Calculated properties

Cu2MnTiS4 in I-42m / DFT-PBEsol (remark: not the ground state) / magnetic moment 0.62 μB per atom
Cs$_{2}$O$_{3}$SSc$_{2}$ in R$\bar{3}$m, No. 166 / SevenNet-0 (machine-learned potential) / volume 27.6 Å³ per atom
Al$_{2}$NP in P$\bar{4}$m2, No. 115 / DFT-PBEsol / electron effective mass 0.33 electron masses
Mo$_{2}$S$_{5}$Se$_{3}$W$_{2}$ in P3m1, No. 156, ε$_{biax}$ = +3.6% in the (0001) plane, all other strains zero / rVV10 / energy relative to the unstrained cell 35.61 meV/atom / mean in-plane stress, positive in tension 7.508 GPa
SSeZn$_{2}$ in Cm, No. 8, -1% isotropic strain within the (100) plane / Stillinger-Weber (force field) / volume 21.2 Å³ per atom
Hf2SnPtS8 in P2/m / PBE+D3(BJ) / formation energy -1.10 eV per atom
CsF$_{7}$K$_{2}$Ni$_{2}$ in I4/mmm, No. 139 / PBE+U / volume 15.6 Å³ per atom
GaP (gallium monophosphide) in P6$_{3}$mc, No. 186, using the InP cell parameters / PBE+D4 / bulk modulus 16 GPa; vs measured: unstrained GaP (zincblende, F-43m): bulk modulus = 88 GPa
Cd$_{2}$SeTe in P3m1, No. 156, at 4 GPa / HSE06@PBE / theoretical smallest direct gap 1.105 eV
Ga$_{2}$InN$_{3}$ in C2/m, No. 12 / DFT (LDA) / volume 10.4 Å³ per atom
Ni4In3Si3 in Pm / DFT-PBEsol / theoretical band gap 0.00 eV
CdMgO$_{6}$Sn$_{2}$ in R3, No. 146 / DFT-PBE / hole mass (harmonic mean over directions) 2.356 m_e
GeSi2O6 in C222, +3% uniaxial strain along [001], other dimensions held / DFT-PBEsol / uniaxial stress, positive in tension 4.962 GPa
ZnGeAs2 in R3m / PET-OMAD-S (machine-learned potential) / energy relative to the I-42d structure 53.01 meV/atom
BaPPt in P2$_{1}$3, No. 198, uniaxially strained by +3% along [111], zero transverse strain / DFT-PBEsol / density of states within about 0.4 eV of the Fermi level 0.412 states/eV per atom / energy relative to the unstrained cell 8.570 meV/atom / uniaxial stress, positive in tension 3.987 GPa
MgCdAl4O8 in F-43m, +1.5% biaxial strain in the (001) plane / DFT-PBE / volume 10.5 Å³ per atom